[SevenNet-0+D3(BJ) (machine-learned potential)] In4Te2SeS [R3m, rhombohedral], substitutional Bi impurity at the Te site (site 1 of 2), substituted fraction x = 1/8: ΔE_sub = 1.21 eV
[GGA-PBEsol] TiW2Mn (110) surface [F-43m, cubic], 6.5 Å thin film: electron work function = 4.78 eV
[GGA-PBEsol] LiBeN (001) surface [P21/c, monoclinic], 11.8 Å thin film: computed minimum direct band gap = 1.741 eV
[HSE06 hybrid DFT] ZnInPS (11-20) surface [R3m, rhombohedral], 8.0 Å thin film: average nearest-neighbor distance ⟨d_NN⟩ = 2.381 Å, film thickness t from the outermost nuclear positions = 6.843 Å, minimum distance between any two atoms = 2.335 Å